Computed values

Crystal	Symmetry	Case	Functional	Result
Ruddlesden–Popper Sr4Ti3O10	-	-	r²SCANh	magnetic moment 0.00 μ_B/atom
C3O2S2F4	P21/c	-	a fit to the RPA's screening (on r²SCAN's bands)	inverse screening length 1.33 Å⁻¹
gadolinium palladium oxide Gd4PdO7	P-1	-	DFT (r2SCAN)	calculated band gap 1.45 eV
zirconium gold antimonide Zr5AuSb3	P63/mcm	non-spin-polarized	DFT (r2SCAN)	cell volume per atom 21.6 A^3/atom
lithium scandium telluride LiScTe2	P-3m1	-	DFT (r2SCAN)	modulus of rigidity (G) 25 GPa; Young's modulus (Y) 62 GPa
barium manganese titanium oxide Ba16Mn7TiO32	C2/m	-	r²SCAN+U	calculated band gap 0.89 eV
dolomite-type MgSn(BO3)2	-	-	hybrid DFT (HSE06)	HSE06 minimum same-k energy spacing from the lowest conduction band to the next near the conduction band minimum (up to 5 eV) 2.71 eV
strontium indium aluminum telluride SrInAlTe4	I222	-	DFT (r2SCAN)	theoretical density 5.00 g/cc; E_hull (compound itself excluded from the hull) 27 meV/atom; E_coh per atom 3.36 eV/atom